## gaseous V(NMe2)2⁺, triplet, cation of: bis(dimethylamido)vanadium
ωB97X-D3(BJ) results
V-N distance (center to ligand): 1.785 Å
N-V-N angle: 115 degrees